Simulation summary

With r2SCAN, we obtain for Mg4TaNbN6 [Cm] (remark: doubtful: the cell and its end members may not have kept one structure) an energy of mixing ΔE_mix (reference states: Mg₂TaN₃ and Mg₂NbN₃, both in space group Cmc21) of 13.90 meV atom⁻¹.